First-principles data

r2SCAN with HSE06's shift predicts that amorphous Al59Zr26Hf10Y5 oxide (remark: a learned potential made the glass) has a calculated Tauc gap of 5.47 eV and a refractive index at 633 nm of 1.884.